Calculated properties

hcp yttrium in P63/mmc, (11-20) facet, 5.4 Å thin film
functional: PET-MAD-S 1.6 (machine-learned potential)
surface energy: 1.09 J/m2

rocksalt titanium nitride, (110) facet, 5.9 Å thin film
functional: WC
remark: doubtful: it includes the strain energy of another functional's geometry
surface energy: 3.18 J/m2

hexagonal sodium bismuthide in P63/mmc, (0001) facet, 4.8 Å thin film
functional: SevenNet-l3i5 (machine-learned potential)
surface energy: 0.21 J/m2

orthorhombic PdNiGeSi in Pmn21, (100) facet, 5.0 Å thin film
functional: PBE
surface energy: 1.18 J/m2

δ′-NbN in P63/mmc, (10-10) surface, 7.7 Å film
functional: PBEsol
surface energy: 2.52 J/m2

tetragonal HfCoNiSi2 in I-4m2, (100) facet, 7.5 Å thin film
functional: LDA
remark: doubtful: it includes the strain energy of another functional's geometry
surface energy: 2.64 J/m2

AgTe2Se in I4/mmm, (100) surface, 11.7 Å film
functional: PBE
surface energy: 0.27 J/m2

trigonal Sr2CaF6 in P-3m1, (11-20) facet, 3.9 Å thin film
functional: PBEsol
remark: doubtful: it includes the strain energy of another functional's geometry
surface energy: 0.51 J/m2

monoclinic MgLa2TiO6 in P21/c, (010) facet, 11.1 Å thin film
functional: LDA
remark: doubtful: it includes the strain energy of another functional's geometry
surface energy: 1.43 J/m2

monoclinic WMoSi4 in C2/m, (100) facet, 11.8 Å thin film
functional: MACE-MPA-0 (machine-learned potential)
surface energy: 2.24 J/m2

orthorhombic FeAlF5 in Immm, (100) facet, 5.4 Å thin film
functional: PBE
remark: doubtful: it includes the strain energy of another functional's geometry
surface energy: 0.78 J/m2

TaNiAl2 in I-4m2, (100) surface, 7.5 Å film
functional: PBE
remark: doubtful: it includes the strain energy of another functional's geometry
surface energy: 1.89 J/m2

NiAs-type BiNi, (10-10) facet, 7.1 Å thin film
functional: PBEsol
surface energy: 0.89 J/m2

hexagonal Li2MgPb in P63/mmc, (0001) facet, 4.3 Å thin film
functional: RPBE
surface energy: 0.33 J/m2

β-silicon nitride, (0001) facet, 4.4 Å thin film
functional: PBE+D3(BJ)
remark: doubtful: it includes the strain energy of another functional's geometry
surface energy: 3.13 J/m2
expt.: Si3N4 (phase not stated): mean surface energy 1.8 J/m² (clean powder surface)

L21 NbFe2Al, (110) facet, 8.4 Å thin film
functional: PBE
remark: doubtful
surface energy: 2.64 J/m2

orthorhombic zirconia in Pca21, (100) facet, 5.3 Å thin film
functional: LDA
remark: doubtful: it includes the strain energy of another functional's geometry
surface energy: 1.55 J/m2
expt.: ZrO2 (monoclinic, P21/c): mean surface energy 1.9 J/m² (surface enthalpy, derived from experimental data)

YNbPd in I4mm, (110) surface, 6.8 Å film
functional: PET-OMat-S (machine-learned potential)
surface energy: 1.02 J/m2

rock-salt ZnO in Fm-3m, (001) surface, 10.7 Å film
functional: PBEsol+D3(BJ)
surface energy: 1.49 J/m2

monoclinic CoPdSi2 in P21, (100) facet, 13.8 Å thin film
functional: MACE-MPA-0 (machine-learned potential)
surface energy: 1.10 J/m2

rhombohedral HfTaCN in R3m, (11-20) facet, 9.5 Å thin film
functional: SevenNet-0 (machine-learned potential)
surface energy: 2.14 J/m2

orthorhombic W2MoSi6 in C222, (001) facet, 6.6 Å thin film
functional: PBEsol
surface energy: 2.34 J/m2

ZrSi2-type hafnium digermanide, (001) facet, 9.4 Å thin film
functional: MS2
remark: doubtful: it includes the strain energy of another functional's geometry
surface energy: 1.42 J/m2

cubic CoTi in Pm-3m, (110) facet, 4.2 Å thin film
functional: PBEsol
remark: doubtful
surface energy: 1.98 J/m2